DFT results

Compound & Symmetry & System & Theory & Remark & net spin moment [μ_B/atom] \\
\hline
manganese chromium iron silicide (Mn₃Cr₅Fe₃Si₅) & R3m, no. 160 & under biaxial strain of -1.5% in the (0001) plane & DFT-r2SCAN & doubtful & 0.06 \\
FeAu2Ag6 & C2/m & - & DFT-HSE06 & - & 0.40 \\
zinc copper oxide (Zn₃CuO₄) & P-43m, no. 215 & - & mBEEF & - & 0.12 \\
TaNbNiAl intermetallic & F-43m, no. 216 & with the lattice vectors of TaMoNiAl & DFT-HSE06 & - & 0.00 \\
Hf3VS2Se6 & P3m1 & - & DFT-HSE06 & - & 0.09 \\
MnRu₂Ga intermetallic & R-3m, no. 166 & - & DFT-HSE06 & - & 0.00 \\
Mg2V3O8 & C2/m & - & DFT-r2SCAN & - & 0.08 \\
barium manganese indium oxide (Ba₂MnIn₂O₆) & R-3m, no. 166 & - & DFT-HSE06 & - & 0.27 \\
BaMn2Pb2 & I4/mmm & - & WC & - & 0.00 \\
uranium copper antimonide (UCuSb₂) & P4/nmm, no. 129 & - & HISS & - & 0.56 \\
TiMn₂Pt intermetallic & P4/mmm, no. 123 & ↑↓↑↓ spin order & DFT (LDA) & - & 0.00 \\
Sc₈Ru₂ZnHg intermetallic & I4/mmm, no. 139 & - & DFT-PBEsol & doubtful & 0.10 \\
Co₂Al₂Cu₃ intermetallic & I4mm, no. 107 & - & DFT-HSE06 & - & 0.40 \\
CeCu2BiO2Se2 & P4mm & - & r2SCAN+SOC & - & 0.11 \\
CrAg3 & Pm-3m & - & DFT-PBEsol & - & 1.12 \\
Mn3FePd4 & P4/mmm & - & DFT-r2SCAN & not the ground state & 2.14 \\